With transition-state theory on r²SCAN+rVV10, we obtain for the reaction Mo(NtBu)2(NMe2)2 → C12H29MoN4* + H* (by C-H scission, with the H going to the surface's N; Mo(NtBu)2(NMe2)2 = bis(tert-butylimido)bis(dimethylamido)molybdenum) on bare TiN(100) (1.78 nm² cell, gas at 10 Pa) (remark: this method missed its lab check on sticking probabilities; other bonds change too; with estimated vibrations) a log10 of the prefactor of the reaction from the adsorbed state in s⁻¹ at 250 °C of 13.6 and a log10 of the surface reaction rate constant relative to the adsorbed state, k in s⁻¹, T = 250 °C of -4.5.
Calculations on the reaction O-[C3H7Cl2Si]* + MoCl5 → O-MoCl4* + [C3H7Cl2Si]Cl at a full inhibitor layer of trichloro(propyl)silane (bound by Si(nPr)Cl3 + H* → SiC3H7Cl2* + HCl; 2.7 per nm²), less one molecule per cell, on amorphous Al2O3 with 7.2 OH per nm² (1.11 nm² cell, gas at 10 Pa) with transition-state theory on r²SCAN+rVV10 (remark: not checked against measurements; an unconfirmed saddle; one patch of a glass that a learned potential made; the slab has a lower form; with estimated vibrations) yield a log10 of the prefactor of the reaction from the adsorbed state in s⁻¹ at 400 °C of 13.2 and a log10 of the surface reaction rate constant relative to the adsorbed state, k in s⁻¹, T = 400 °C of 0.5.